Computed values

Within DD-PBE0 on HSE06 geometries, Ni at the Ge position (Ni_Ge) in rutile germanium(IV) oxide (charge -1, spin 1/2, about D2h symmetry, nucleus: Ge with 6 O at 1.87 to 1.94 Å, 3.4 Å from the atom with the most spin, mean of 4 alike) (remark: the isotropic part lacks core polarization) is found to have an a_iso(⁷³Ge) of -1.48 MHz and a ⁷³Ge dipolar hyperfine constant T (A∥ = a_iso + 2T) of -0.06 MHz.

the reaction Rh(CH2CHCH2)(CO)2* + H* → Rh(CO)2* + CH3CHCH2* on Rh(111) precovered with 9.9 H per nm² (1.01 nm² cell) was studied in harmonic transition-state theory on r²SCAN+rVV10//rev-vdW-DF2 (remark: the same calculation in rev-vdW-DF2 missed its lab check on clean surfaces' barriers; the saddle has no imaginary mode on a rigid slab; the barrier may be too low, as DFT didn't follow the whole path; DFT didn't follow the whole path; the saddle is mainly another motion than the bond's breaking; the slab's lower magnetic state isn't used; may be too fast, as any rise to the separated fragments isn't counted), where its log₁₀(k1/s⁻¹), forward step, per site with θ = 1 for each adsorbed reactant, T = 200 °C equals -4.7, its log₁₀(k1/s⁻¹), forward step, per site with θ = 1 for each adsorbed reactant, T = 300 °C equals -1.5 and its log₁₀(k1/s⁻¹), forward step, per site with θ = 1 for each adsorbed reactant, T = 400 °C equals 0.8.

Within HSE06 ΔSCF on r²SCAN+rVV10 geometries, a surface Al atom (bonded to 3 O, and to Cl of the adsorbate; 0.4 Å above the adsorbate-free surface's top heavy atom) beside the adsorbed product of the step BCl3 → BCl2* + Cl* on clean α-Al2O3(0001) surface (θ = 0.73 nm⁻²) (remark: its lab check passed, but had no case like this; the product may have lower forms) is found to have an Al 2p3/2 binding energy shift relative to the substrate peak of 1.39 eV.

An In atom (bonded to 6 O; 3.16 Å from the defect) at interstitial H (charge -1; as a hydroxyl; nearest metals Ga at 2.4 Å, In at 2.6 Å, In at 2.7 Å, In at 2.7 Å and In at 3.2 Å) in a-InGaZnO (In:Ga:Zn = 10:1:1) was studied in DFT (r2SCAN) (remark: such values missed their lab check, which had only other elements; a learned potential made the glass; metals trap two of the electrons, and in HSE06 such forms are almost never as stable as charge +1; includes a lasting rearrangement of the glass), where its nuclear quadrupole interaction constant C_Q(¹¹⁵In) equals -136 MHz and its ηQ equals 0.62.

Ag at the Si position (Ag_Si) in 4H-carborundum (4H polytype, charge +1, spin 1, on the hexagonal site of Si, about C1 symmetry, nucleus: Si with 4 C at 1.86 to 1.89 Å, 1.86 Å from the atom with the most spin) was studied in hybrid DFT (HSE06) (remark: the isotropic part lacks core polarization), where its A_iso(²⁹Si) equals 11.5 MHz and its b(²⁹Si) (A∥ = a + 2b) equals 0.14 MHz.

the gas-phase dissociation Pt(MeCp)HMe2⁻ (rearranged) → Pt(MeCp)Me2 + H⁻ was studied in ωB97M-V//ωB97X-D3(BJ) (remark: not checked against measurements), where its ΔE of dissociation at 0 K equals 2.19 eV.

An ordered monolayer of the phosphonic acid C11H26NO3P (R-PO(OH)2 → RPO3H* + ½ H2, R = 11-aminoundecyl) on clean molybdenum (110) surface (molecular coverage 3.58 nm⁻², 1 per periodic cell) was studied in rev-vdW-DF2 (remark: this kind of calculation missed its lab check; such changes were mostly too negative), where its work function difference (coated minus uncoated) equals -1.89 eV.

Within r²SCAN ΔSCF on HSE06 geometries, an added P atom (bonded to 1 O at 1.66 Å and 2 Si at 2.32 to 2.33 Å; 0.4 Å into the Si from the interface) at a Si dangling bond (backed by two Si and one O) with P in place of the Si (charge 0; 0.4 Å into the Si from the interface) in a stack of HfO2/Si(001) (remark: atoms' shifts narrowly missed their lab check; one small model of the interface) is found to have a Si-VBM-referenced P 2p3/2 binding energy Eb with single-line calibration to experiment of 129.93 eV.

Within r²SCAN+rVV10, Sb on S's site in galena (PbS) (Fm-3m) is found to have a QTAIM charge of the Sb atom with the defect in the -1 charge state of -0.77 e.

Within rev-vdW-DF2, the reaction Co(Me-amd)2(g) + 4 Zn(C2H5)2(g) → Co(s) + 4 Zn(g) + 10 C2H4(g) + 4 HCN(g) + 7 H2(g) (Me-amd: N,N'-dimethylacetamidinate) (remark: this method missed its lab check, putting depositions too far uphill) is found to have an electronic energy change of the reaction, ΔE of 15.17 eV, a reaction free energy at 200 °C with each gas at 1 bar of 0.46 eV, a reaction free energy at 300 °C with each gas at 1 bar of -2.15 eV and a reaction free energy at 400 °C with each gas at 1 bar of -4.75 eV.

Within r²SCAN with HSE06 band edges, Sc at the Al position (Sc_Al) in ordered AlSb0.125As0.875 (F-43m) (ordered alloy, 16e site, CN = 4 (As), mean bond 2.48 Å, Sc at -1.94 eV and Al at 0 eV relative to their elemental phases, under the growth that favours the defect most) (remark: not checked against measurements) is found to have a formation energy in the 0 charge state with the Fermi level at the valence band maximum of 1.30 eV and a midgap formation energy of 1.30 eV.

A Pt interstitial (Pt_i) in rhombohedral dibismuth triselenide was studied in hybrid DFT (HSE06) (remark: a lower state may be missing; a further charge may be stable; a charge may not be stable; this method missed its lab check), where its most positive stable charge state equals 4 e.

Mo substituting for Al at the Σ5 (310)[001] symmetric tilt grain boundary in θ-CuAl2 (areal solute density 1.1 atoms/nm²) was studied in LAK + Landauer transport (remark: the same calculation in r2SCAN missed its lab check on pure metals' clean boundaries; may include another fault beside the boundary; may not be converged), where its solute-induced increase in specific grain boundary resistance equals 0.285 fΩ m², its resistance-area product equals 0.809 fΩ m², its mean electron reflectance equals 42.4 % and its Landauer conductance per unit area equals 0.5242 ×10¹⁵ S/m².

a NH-decorated O vacancy near the interface of monoclinic HfO2(001) on an amorphous SiO2 layer (6.2 Å into the a-SiO2 from interface 1) was studied in hybrid DFT (HSE06) (remark: one site in one model; shallow levels aren't counted), where its thermodynamically stable charge state at EF = E_VBM of monoclinic HfO2 equals 1 e and its q_stable (EF at CBM of m-HfO2) equals 0.00 e.

SiH3SiHSiH3 adsorbed on an IrSi(011) slab (axes b < a < c), Si-terminated and precovered with 8.9 Cl per nm² (1.57 nm² surface supercell) was studied in rev-vdW-DF2 (remark: the layer rearranges into a higher form than its reference, and a lower one may exist), where its shortest adsorbate-to-substrate Si–Ir bond distance equals 2.40 Å, its shortest adsorbate-to-substrate H–Ir bond distance equals 1.78 Å, its shortest Si(adsorbate)–Si(surface) bond length equals 2.85 Å, its shortest adsorbate-to-substrate H–Si bond distance equals 1.69 Å, its r_max(Si–H), adsorbate-internal bonds equals 1.67 Å and its largest Si-Si bond length inside the adsorbate equals 2.38 Å.

Within rev-vdW-DF2, the band of the antisymmetric Hf-N stretch of NH2 bonded to Hf (mixed with the rock of NH2 bonded to Hf; one mode per cell) at the reacting site after the step N-Hf(NH2)(NEtMe)2* + NH3 → N-Hf(NH2)2(NEtMe)* + HNEtMe (earlier: Hf(NEtMe)4 binds at N-H and loses NEtMe as HNEtMe, then NH3 replaces the grafted group's NEtMe with NH2, releasing HNEtMe) on (0001) face of beta-Si3N4 carrying 6.0 NH2 sites and 6.0 NH sites per nm² (1.5 nm² supercell) (remark: such values missed their lab check in r2SCAN+rVV10; the product may have lower forms; less sure, as it couples to atoms that were held) is found to have a band position (harmonic approximation) of 518 cm⁻¹.

Within HSE06 on r²SCAN geometries, interstitial Ir in amorphous Sc2O3 (charge state 0, averaged over cells) (remark: not checked against measurements; a learned potential made the glass) is found to have a ΔE‡ for 10 Å migration from the lowest-energy site of 2.25 eV.

Within harmonic transition-state theory on RPBE//rev-vdW-DF2, the reaction Hf(MeCp)2(NH)* → Hf(MeCp)2N* + H* on Hf/N-terminated HfN(100) (remark: an adsorbate's ring lies on the surface, and has nearly left its metal) is found to have a 200 °C forward rate constant, log10(k/s⁻¹) of -4.8, a 300 °C forward rate constant, log10(k/s⁻¹) of -1.7, a 400 °C forward rate constant, log10(k/s⁻¹) of 0.6 and a log₁₀(k_−1/s⁻¹), reverse step, per site with θ = 1 for each reacting adsorbate, T = 300 °C of -1.6.

CCCHCHCC on the mixed silicon/titanium-terminated Ti5Si3 (0001) surface was studied in r²SCAN+rVV10//rev-vdW-DF2 (remark: the same calculation in rev-vdW-DF2 missed its lab check; run without spin, with rev-vdW-DF2's change with spin added; the program warned about an electronic state), where its E_f (vs. CH4(g), H2(g)) equals 7.45 eV.

Within optB88-vdW//rev-vdW-DF2, the loss of one H atom from adsorbed HCHO to the Ru(0001) surface, leaving HCO* and H*, at a CH2CHCH2 precoverage of 2.9 per nm² (1.02 nm² surface supercell) (remark: the same calculation in rev-vdW-DF2 missed its lab check on clean surfaces' barriers) is found to have a forward barrier Ea,fwd, referenced to the adsorbed reactant of 0.17 eV and a TS energy shift, covered minus clean surface, gas-referenced of -0.06 eV.

Within DFT (r2SCAN), dissolved La in Ta2N (P-31m) (rich limits set by the pure elements or spontaneous vacancies, ignoring other compounds) (remark: this method missed its lab check) is found to have an activation energy for Ta-vacancy-mediated diffusion at equilibrium under Ta-rich conditions, referenced to the most stable site of 5.87 eV and a Q (V_Ta mechanism, equilibrium, N-rich, from the most stable site) of 4.32 eV.

The C–Si complex (C_O–Si_Hf) in ferroelectric orthorhombic hafnium(IV) oxide (charge -2, at a 4-fold site of O, C1 symmetry, atom: the defect's Si, with 3 O and 1 C as neighbours) was studied in DFT (r2SCAN), where its largest principal self-force constant with all other atoms frozen equals 31.1 eV/Å², its intermediate principal value of the onsite force-constant tensor Φii (all other atoms clamped) equals 27.8 eV/Å² and its on-site IFC (softest axis, other atoms fixed) equals 19.0 eV/Å².

Within DFT (r2SCAN), H_i in the interfacial region of Al2O3 on Ge(001) (0.3 Å into the Ge from interface 2, the lower (001) face of Ge against Al2O3, bonded to 1 O at charge +1, bonded to 1 O at charge -1, Fermi level at the VBM of Ge, against H2 molecules) (remark: one site in one model; its rebonding leaves an atom further out short of a bond; not checked against measurements) is found to have a ΔEf, charge state 0 of 1.60 eV.

Within DFT (r2SCAN), an O atom (bonded to 1 In and 3 Zn; 2.98 Å from the defect) at an O vacancy (charge 0; the missing O was bonded to 2 In and 2 Zn; nearest metals Zn at 1.8 Å, In at 2.2 Å, In at 2.2 Å, Zn at 2.4 Å and Zn at 3.1 Å) in amorphous In-Zn mixed oxide with a molar In-to-Zn ratio of 1:3 (remark: not checked against measurements; a learned potential made the glass; it may ionize in a larger cell; with the core hole its sign may differ) is found to have an initial-state O 1s core-level shift (CLS) from the mean O binding energy in the defect-free film of 0.26 eV and an initial-state chemical shift of the O 1s XPS binding energy from the same atom's defect-free value of -0.02 eV.